Simulation summary

the reaction Al(CH3CH(CH2)CH3)I2* → Al(CH3CH(CH2)CH3)I* + I* on Al-terminated θ-CuAl2(001) was studied in RPBE//rev-vdW-DF2, where its activation barrier from the adsorbed reactant equals 0.17 eV and its energy of the transition state relative to the gas-phase reactant equals -0.79 eV.
*CH3C(N)N → *CH3CN + *N on the Al/Co-terminated CoAl(110) facet was studied in r²SCAN+rVV10//rev-vdW-DF2 (remark: the same calculation in rev-vdW-DF2 missed its lab check; the slab's lower magnetic state isn't used), where its activation barrier from the adsorbed reactant equals 1.21 eV.
Within rev-vdW-DF2, *CH3CH2OH → *CH2CH2OH + *H on Mo(110) predosed with bromine to 5.3 atoms nm⁻² (in-plane cell area 1.12 nm²) (remark: this method missed its lab check on clean surfaces' barriers; the layer rearranges into a higher form than its reference, and a lower one may exist) is found to have an activation barrier from the adsorbed reactant of 0.98 eV and a reverse activation barrier from the separately adsorbed products of 1.00 eV.
Within r²SCAN+rVV10//rev-vdW-DF2, *CH3NHCHCH2 → *CH3NHCCH2 + *H on the Co/Si-terminated CoSi(100) facet (remark: the same calculation in rev-vdW-DF2 missed its lab check; the slab's lower magnetic state isn't used) is found to have an activation barrier from the adsorbed reactant of 0.88 eV and an energy of the transition state relative to the gas-phase reactant of -1.15 eV.
the reaction iPr-amd* → CH3CH(CH3)NCCH3* + CH3CH(CH3)N* on Ni/Si-terminated NiSi(111) (iPr-amd: N,N'-diisopropylacetamidinate) was studied in r²SCAN+rVV10//rev-vdW-DF2 (remark: the same calculation in rev-vdW-DF2 missed its lab check), where its activation barrier from the adsorbed reactant equals 0.49 eV.
the splitting of surface-bound SiI3N(C(CH3)(NCH(CH3)2))(CH(CH3)2) into surface-bound SiI3 and N,N'-diisopropylacetamidinate fragments on the Si-terminated (111) face of NiSi2 (iPr-amd: N,N'-diisopropylacetamidinate) was studied in RPBE//rev-vdW-DF2 (remark: a lower, chelated state may have been missed; the reactant is unbound in this method, so this means little), where its activation barrier from the adsorbed reactant equals 1.74 eV.
the surface reaction SiIN(C(CH3)(NCH3))(CH3)(ads) → Me-amd(ads) + SiI(ads) on CoSi2(111) (Si termination) (Me-amd: N,N'-dimethylacetamidinate) was studied in optB88-vdW//rev-vdW-DF2 (remark: the same calculation in rev-vdW-DF2 missed its lab check), where its activation barrier from the adsorbed reactant equals 1.07 eV.
dissociation of adsorbed TaH2 into TaH* and H* on Si-terminated TaSi2(10-12) was studied in RPBE//rev-vdW-DF2 (remark: the surface itself rearranges), where its activation barrier from the adsorbed reactant equals 0.53 eV.